Simulation summary

| crystal | symmetry | functional | result |
|---|---|---|---|
| triclinic Be8K6O11 | P-1 | r2SCAN | Bader partial charge averaged over K sites 0.83 e; Bader partial charge averaged over Be sites 1.75 e; Bader partial charge averaged over O sites -1.72 e |
| rhombohedral AlPt6Ba2As | R-3m | r2SCAN | DOS(EF) (with SOC) 0.42 per eV per atom |
| orthorhombic RhCr2Te4 | Fdd2 | HSE06 | calculated electronic band gap 0.00 eV |
| monoclinic USc2Li2Se6 | C2/m | r2SCAN | shortest Sc–Se bond length 2.70 Å; shortest Li–Se bond length 2.75 Å; shortest U–Se bond length 2.81 Å |
| La3TcO6(BO3) | P63 | r2SCAN | ab-plane hole mass 35 m0; c-axis hole mass mh,c 34 m0 |
| orthorhombic Cd2Rb3Br3Cl4 | Immm | r2SCAN+rVV10 | convex hull distance ΔE_hull 35 meV atom⁻¹; cohesive energy Ec 2.96 eV atom⁻¹; ρ 3.77 g/cm³ |
| orthorhombic Cu5Ca2Si3 | Ibam | r2SCAN | reflectivity (450 nm) 44 %; reflectivity (550 nm) 64 %; reflectivity (633 nm) 68 %; reflectivity (650 nm) 68 % |
| monoclinic palladium dibromide (PdBr2) | C2/c | r2SCAN+rVV10 | bulk modulus B0 16 GPa |
| rhombohedral GaPCl | R-3m | r2SCAN+rVV10 | convex hull distance ΔE_hull 36 meV atom⁻¹; cohesive energy Ec 3.43 eV atom⁻¹; ρ 3.19 g/cm³ |
| tetragonal SnCaSr2O | P4/mmm | r2SCAN+rVV10 | Bader partial charge averaged over Sr sites 1.33 e; Bader partial charge averaged over Ca sites 1.37 e; Bader partial charge averaged over Sn sites -2.47 e; Bader partial charge averaged over O sites -1.56 e |
| tetragonal IrK4O5 | I4 | r2SCAN | AFM–PM transition temperature TN 16 K; magnetic transition temperature from mean-field theory (MFT) 24 K; Curie-Weiss temperature θCW -43 K; magnon bandwidth 5.3 meV; spin-wave velocity vsw (maximum) 3.2 km s⁻¹; magnon velocity (minimum) 0.92 km s⁻¹ |
| Ba5SnCl5 | C2/m | r2SCAN+rVV10 | absorptive part of the interband relative permittivity at 0.5 eV 6.7; absorptive part of the interband relative permittivity at 0.75 eV 2.9; absorptive part of the interband relative permittivity at 1 eV 2.3; absorptive part of the interband relative permittivity at 1.25 eV 3.4; absorptive part of the interband relative permittivity at 1.5 eV 4.2; absorptive part of the interband relative permittivity at 2 eV 3.7 |
| BaCo4Sb2O12 | I4/m | r2SCAN+U | Bader partial charge averaged over Ba sites 1.69 e; Bader partial charge averaged over Co sites 1.54 e; Bader partial charge averaged over Sb sites 3.04 e; Bader partial charge averaged over O sites -1.16 e |
| triclinic MnVO5P | P-1 | r2SCAN+U | hole mass mh at 9 degrees from [01−1] 17 m0; hole mass mh at 10 degrees from [1−1−1] 29 m0; hole effective mass at 18 degrees from the direction perpendicular to the bc plane 41 m0 |
| orthorhombic N3H11VCl5 | Pnma | r2SCAN+U+rVV10 shifted to the HSE06 gap | optical absorption edge at 1 μm⁻¹ (direct transitions only) 4.01 eV; calculated offset of the absorption onset above the band gap 1.03 eV; optical absorption edge at 10 μm⁻¹ (direct transitions only) 5.56 eV; direct optical absorption coefficient α at λ = 589 nm 0.00 per μm; ideal solar cell efficiency η (thickness L = 0.5 μm, direct absorption) 0.0 % |
| trigonal CaSrLi2Sb2 | P-3m1 | r2SCAN+rVV10 | calculated smallest direct band-gap energy Eg,dir 1.36 eV; calculated energy gap including spin-orbit interaction 0.66 eV |